Calculated properties

DFT-r2SCAN run on BaPdZn3 (#221) finished: electronic DOS in a window of about ±0.2 eV centered on the Fermi energy = 0.442 states/eV per atom
PBEsol+D3 run on Ca2SOCl2 (#5) (remark: doubtful: it includes the strain energy of another functional's geometry) finished: heat of formation = -2.17 eV per atom
r2SCAN+rVV10 run on MoW2Al6 (C222) finished: electronic DOS in a window of about ±0.2 eV centered on the Fermi energy = 0.663 states/eV per atom
DFT-PBEsol run on Pd2Co3In2 (#12) finished: net spin moment = 0.66 μB/atom